First-principles data

We ran harmonic transition-state theory on r²SCAN+rVV10//rev-vdW-DF2 on the cleavage reaction N2H4(a) → 2 NH2(a) on the PF3-covered Rh(111) facet (3.0 PF3 per square nanometre) (1.01 nm² cell) (remark: the same calculation in rev-vdW-DF2 missed its lab check on clean surfaces' barriers; the slab's lower magnetic state isn't used) and found that its log10 of the forward rate constant in s⁻¹ (200 °C) is 8.1, its log10 of the forward rate constant in s⁻¹ (300 °C) is 9.0, its log10 of the forward rate constant in s⁻¹ (400 °C) is 9.7 and its log10 of the backward rate constant in s⁻¹ (300 °C, per site at unit coverages) is -3.0.
We ran harmonic transition-state theory on RPBE//rev-vdW-DF2 on the surface reaction Ru(acac)2(CO)2* -> Ru(acac)(CO)2* + acac* on the (0001) surface of Ru precovered with 23.9 B per nm² (1.59 nm² cell, acac: acetylacetonate) (remark: the surface itself rearranges; the search may have missed a lower arrangement of the layer; only an estimate, as no saddle converged; may be too fast, as any rise to the separated fragments isn't counted; the reactant is unbound in this method, so this means little) and found that its log10 of the forward rate constant in s⁻¹ (200 °C) is -12.9, its log10 of the forward rate constant in s⁻¹ (300 °C) is -8.4 and its log10 of the forward rate constant in s⁻¹ (400 °C) is -5.3.